Computed values

a bilayer of GaSe-type GaInS2 (S-In-Ga-S from the bottom) on HfSe2 in AbC CbbC stacking (sites lettered from the bottom, anions in capitals, strained to a common lattice) was studied in optB86b-vdW (remark: not checked against measurements), where its dipole potential step (upper vacuum relative to lower vacuum) equals 394.6 mV.

Within r2SCAN+rVV10 on rev-vdW-DF2 geometries, an ordered monolayer of the phosphonic acid C6H6F9O3P (R-PO(OH)2 → RPO3H* + ½ H2, R = 1H,1H,2H,2H-perfluorohexyl) on bare Al(111) (2.42 molecules per nm², 1 per cell) (remark: not checked against measurements) is found to have a bare-substrate work function of 4.16 eV.